HSE06 hybrid DFT gives Fe on Ga's site next to a vacancy of N in wurtzite GaN (P63mc) (charge 0, spin 2, about Cs symmetry, nucleus: Ga with 4 N at 1.91 to 1.96 Å, 3.21 Å from the atom with the most spin, mean of 2 alike) a ⁶⁹Ga quadrupolar coupling constant C$_{Q}$ of -9.49 MHz, an asymmetry parameter of the electric-field-gradient (EFG) tensor of 0.65, a spin-up minus spin-down electron count in the atom's Voronoi cell of 0.006 electrons, a site-projected net spin of s character (PAW sphere) of 0.001 electrons, a l = 1 component of the spin population in the atom's PAW sphere of 0.002 electrons and an atomic d spin population ρ$_{d}$ (PAW sphere) of 0.002 electrons. HSE06 hybrid DFT gives a vacancy of In next to a vacancy of O in InGaZnO4 (P2/m) (Ga and Zn ordered in rows, charge 0, spin 1/2, on the In site with 6 O at a mean 2.19 Å and the O site with 3 In and 1 Zn at a mean 2.12 Å, about Cs symmetry, nucleus: Ga with 5 O at 1.87 to 2.16 Å, 3.71 Å from the atom with the most spin, mean of 2 alike) a ⁶⁹Ga quadrupolar coupling constant C$_{Q}$ of 9.29 MHz, an asymmetry parameter of the electric-field-gradient (EFG) tensor of 0.45 and a spin-up minus spin-down electron count in the atom's Voronoi cell of -0.001 electrons. DD-PBE0 on HSE06 geometries gives the vacancy-fluorine pair (V$_{\mathrm{Ga}}$–F$_{\mathrm{O}}$) in β-gallium(III) oxide (C2/m) (charge -1, spin 1/2, on the Ga site with 4 O at a mean 1.84 Å and the O site with 3 Ga at a mean 1.91 Å, about Cs symmetry, nucleus: Ga with 6 O at 1.91 to 2.09 Å, 1.97 Å from the atom with the most spin, mean of 2 alike) a ⁶⁹Ga quadrupolar coupling constant C$_{Q}$ of 11.8 MHz and a spin-up minus spin-down electron count in the atom's Voronoi cell of -0.007 electrons.